Calculated properties

Formula, Symmetry, Case, Method, Remark, Result
hydrogen interstitial (H_i) in a-In-Ga-Zn-O with In:Ga:Zn = 1:4:1, -, mean over 5 sites with 1 In + 1 Ga around the hydroxyl's O, HSE06, a learned potential made the glass; not checked against measurements, "lowest single-hop barrier for proton transfer to another O, charge +1 0.74 eV"
O_i in a TiN(001)/a-Al₂O₃/TiN(001) stack with 5.2 extra O atoms/nm², -, "3.2 Å inside the electrode from interface 1, 8.6×10¹³ per cm²", PBEsol, one site in one model, Bader charge on O -1.11 e
BPSG dielectric containing three boron and two phosphorus atoms per 14 silicon atoms (represented by Si₂₈B₆P₄O₇₅), -, "reaction Si-O + H2 → Si-H + H-O of one molecule with one Si-O bond, at one 1.62 Å bond picked as typical, with the attacked Si bonded to 4 O, and the leaving O to 2 Si at an angle of 136° to the bond", transition-state theory on r2SCAN+rVV10, not checked against measurements; the glass is a bond-switching model; may be several orders of magnitude too high; no tunnelling or back reaction, "log10(k/s⁻¹) at 25 °C, with the molecule already next to the bond -27.9; log10 per-bond rate (s⁻¹, equilibrated with 1 bar of gas, 25 °C) -37.3"
"4H-SiC(0001), with one OH on each top Si atom", -, "etch step (*C)3Si(OH) + HCl(g) → (*C)3SiCl + H2O(g) (HCl replacing OH), 0.98 nm² cell", rev-vdW-DF2//r2SCAN+rVV10, r2SCAN+rVV10 missed its lab check on barriers; on the hexagonally stacked one of this polytype's two terraces; the saddle may be that of another motion, Ea (from the adsorbed state) 2.49 eV; ΔETS vs. isolated reactants 2.19 eV; reverse activation energy relative to the adsorbed products 2.27 eV
NiSi, Pnma, "Al on Si's site, rich limits set by the pure elements or spontaneous vacancies, ignoring other compounds", PBEsol on r2SCAN geometries, not checked against measurements, dissolution energy of Al from bulk Al (Ni-rich) -1.15 eV; dissolution energy of Al from bulk Al (Si-rich) 0.04 eV
substitutional Al at the Mo site 4.1 Å below the Si-terminated Mo₃Si(110) surface, -, -, RPBE on rescaled rev-vdW-DF2 geometries, the same calculation in rev-vdW-DF2 missed its lab check on pure metals, Al_Mo defect formation energy with chemical potentials from solid Al and solid Mo 0.71 eV
Ti on free-standing 1L h-BN with a V_B whose 3 under-coordinated rim atoms are replaced by O, -, "where it lands, in a periodic sheet of 71 atoms", HSE06+rVV10 on r2SCAN+rVV10 geometries, -, "E_HOMO vs. vacuum level on the side with the atom -3.47 eV; absolute LUMO level on the vacuum scale, atom side -1.61 eV"
monoclinic (P21/c) Hf0.5Zr0.5O2 with Ti on 6.25% of the cation sites, -, "clamped to the polar phase's (111) plane at +1% biaxial strain, in its own lowest orientation, one quasi-random Hf15Zr15Ti2O64 cell", LDA, not checked against measurements, "εr^S (static, mean) 20.8; out-of-plane static dielectric constant (constant strain, long axis ~55° and twofold axis ~55° from the film normal, normal inside the obtuse angle) 22.1; ε∞ (mean) 5.48; lowest principal clamped static permittivity ε^S 17.6; middle eigenvalue of the static dielectric tensor at fixed strain 21.7; largest principal static εr at constant strain 23.1"
SiMe2(NMe2)2 adsorbed on bare W(110), -, "coverage 0.88 per nm², intact", vdW-DF2, "the same calculation in r2SCAN+rVV10 missed its lab check; at best metastable, as a reacted form is lower in r2SCAN+rVV10", "adsorption energy, negative when adsorption is favourable -0.78 eV"
three-Ga-backed N dangling-bond trap near the Al₂O₃-on-GaN(0001) interface, -, "1.1 Å into the GaN from interface 2, the N face, (000-1), of GaN against Al2O3, total charge 0, reaction: N-H + H′2 → N-H′ + HH′", HSE06 + transition-state theory with a kT/h prefactor, one path at one site in one model; not checked against measurements, "log10(k_forward [s⁻¹]), ZPE included, at 125 °C -9.4; log10(k_forward [s⁻¹]), ZPE included, at 400 °C -0.1; base-10 logarithm of the reverse rate constant (s⁻¹) including zero-point energy at 125 °C -9.4; base-10 logarithm of the reverse rate constant (s⁻¹) including zero-point energy at 400 °C -0.1"
the reaction SiH4* + Cl* → SiH3* + HCl* on Rh(111) precovered with 4.0 Cl per nm², -, 1.01 nm² cell, rev-vdW-DF2, not checked against measurements; an adsorbed state may be short-lived; it may split as it lands, reaction energy with each species adsorbed separately -0.78 eV
amorphous-phase TaSi₂, -, melt-quenched, PBEsol, a learned potential made the glass, density of states at the Fermi energy N(EF) 0.40 states/(eV atom); energy above the P6222 crystal 0.404 eV/atom
"2×1-reconstructed Si(001), otherwise H-terminated", -, "reaction SiHCl3(g) → SiCl3* + H* (dissociative adsorption) at the two atoms of one dimer (bare Si and bare Si), 2.36 nm² cell", RPBE//r2SCAN+rVV10, not checked against measurements, "adsorption energy before reaction (negative if bound) 0.15 eV; energy of reaction, from isolated reactants to product -1.58 eV"
adsorbed iridium cluster of 6 atoms on clean RuO₂(110), -, lowest heaped or upright form, PBEsol, the slab's magnetism may be an artefact, "minimum Ir-Ir interatomic distance in the cluster 2.36 angstrom; distance to the nearest surface O atom 1.93 angstrom; Q_Bader of the cluster 1.50 e; Hirshfeld net spin population N↑ − N↓ of the cluster 0.6 μ_B; E_adh (vs. isolated cluster at its as-adsorbed geometry, positive if bound) 10.85 eV"
"indium zinc oxide (amorphous, 1 In per 5 Zn)", -, "O atom (bonded to 1 In and 3 Zn; 3.60 Å from the defect) at an O vacancy holding one H (charge -1; as H on metal; the missing O was bonded to 1 In and 3 Zn; nearest metals Zn at 1.8 Å, Zn at 2.2 Å, In at 2.3 Å, Zn at 2.5 Å and Zn at 3.1 Å)", r2SCAN, "not checked against measurements; a learned potential made the glass; it may ionize in a larger cell; metals trap two of the electrons, and in HSE06 such forms are almost never as stable as charge +1; without the cell's charged background, about 0.2 eV higher per unit of positive charge; with the core hole its sign may differ", "O 1s binding energy shift in the initial-state approximation, relative to the O mean in the pristine film 0.40 eV; defect-induced initial-state shift in the O 1s binding energy of the same atom -0.10 eV"
reaction AlCpCl2* → AlCpCl* + Cl* on Al/Rh-terminated RhAl(110), -, -, harmonic transition-state theory on optB88-vdW//rev-vdW-DF2, the same calculation in rev-vdW-DF2 missed its lab check on barriers, "lg(k_fwd/s⁻¹) at 200 °C 9.6; lg(k_fwd/s⁻¹) at 300 °C 10.1; lg(k_fwd/s⁻¹) at 400 °C 10.4; lg(k_rev/s⁻¹) at 300 °C, site-normalised, unit coverages 9.7; log10 of the reaction probability per gas-surface collision at 300 °C 0.0"
O at an interstitial site in amorphous InGaZnO₄ formed by cooling at 3 K/ps, -, mean over sites, HSE06 (relaxed in HSE06), "a learned potential made the glass; not checked against measurements, and a related check on crystals missed", (1−/0) CTL below the CBM 0.64 eV; (2−/1−) CTL below the CBM 1.30 eV; (2−/0) CTL above the VBM 1.69 eV; (1−/0) CTL above the VBM 2.02 eV; (2−/1−) CTL above the VBM 1.36 eV
Chevrel-phase Mo₆SnSe₈, -, r2SCAN structure, LAK + Boltzmann transport with a constant relaxation time, the same calculation in r2SCAN missed its lab check on Hall coefficients for a constant mean free path; the mean Hall coefficient's sign depends on the scattering that is assumed, "normal Hall coefficient at 295 K (low field along a, negative for n-type conduction) -1.07 ×10⁻¹⁰ m³/C; ordinary Hall coefficient R0 in the low-field limit (T = 295 K, H ∥ c, negative for electrons) -13.3 ×10⁻¹⁰ m³/C; ordinary ⟨RH⟩ (295 K, B → 0, orientation average) -5.15 ×10⁻¹⁰ m³/C"
cubic Y₂O₃, -, "pair made of fluorine replacing oxygen and a hydrogen interstitial defect, charge 0, atom: F with 4 Y at 2.34 to 2.55 Å and 4 O at 2.87 to 2.93 Å, part of the defect", r2SCAN, -, ground-state Bader charge of F -0.87 e
ferroelectric orthorhombic ZrO₂, -, tungsten replacing zirconium, DD-RSH-CAM, the carriers may be the host's own; a charge may not be stable; a further charge may be stable, lowest stable net charge -4 e
gas-phase dissociation SiH2(tBu) → SiH2 + tBu, -, -, B2GP-PLYP-D3(BJ)//ωB97X-D3(BJ), not checked against measurements, bond dissociation energy at 0 K 2.39 eV
one Hf atom on free-standing pristine monolayer 1H-WSe2, -, -, HSE06+rVV10 on r2SCAN+rVV10 geometries, "not checked against measurements; the highest hop lies on one face, not in the crossing; assumes that the spin changes freely; a lower state that displaces an atom of the sheet isn't counted", activation energy for penetration of the sheet from its lowest-energy site 1.87 eV
the gas-phase ligand exchange Co(CH2CHCH2)(CO)3 + SiH2Cl2 → CoH(CO)3 + SiHCl2CH2CHCH2, -, -, transition-state theory with Eckart tunneling on PW6B95-D3(BJ)//ωB97X-D3(BJ), "not checked against measurements; part of the path wasn't followed, so the barrier may be higher", log₁₀ of the rate coefficient in cm³ molecule⁻¹ s⁻¹ at 100 °C in the high-pressure limit -30.0; log₁₀ of the rate coefficient in cm³ molecule⁻¹ s⁻¹ at 200 °C in the high-pressure limit -26.8; log₁₀ of the rate coefficient in cm³ molecule⁻¹ s⁻¹ at 300 °C in the high-pressure limit -24.8; log₁₀ of the rate coefficient in cm³ molecule⁻¹ s⁻¹ at 400 °C in the high-pressure limit -23.3
Sn in place of one Al atom 2.1 Å below the Al/Ni-terminated NiAl(110) surface, -, -, r2SCAN+rVV10 on rescaled rev-vdW-DF2 geometries, the same calculation in rev-vdW-DF2 missed its lab check on pure metals, ΔE_sub for host + α-Sn(s) → Sn-substituted host + Al(s) 1.67 eV; energy change on moving the impurity to this site from an equivalent site 4.2 Å below the surface -0.02 eV